Computed values

- GeSc2S2Te2 (Imm2): PBE (remark: doubtful: the gap is so narrow that the bands may be inverted) hole mass (harmonic mean over directions) 0.315 m_e
- Zr3Mo2AlN6 (P3m1), +1.5% uniaxial strain along [0001]: PBEsol density of states within about 0.4 eV of the Fermi level 0.346 states/eV per atom, energy relative to the unstrained cell 4.236 meV/atom, uniaxial stress, positive in tension 8.512 GPa
- InVSe4 (P2_1/c), -0.5% uniaxial strain along [010]: PBEsol net magnetic moment 0.24 μB/atom
- cubic lanthanum iron oxide (Pm-3m): r²SCAN density of states within about 0.2 eV of the Fermi level 0.306 states/eV per atom, spin polarisation near the Fermi level -37.83 %, largest spin moment on one atom 3.613 μB; vs experiment: LaFeO3 (orthorhombic perovskite, Pnma): ordered moment 4.4 μB (for Fe, neutron diffraction)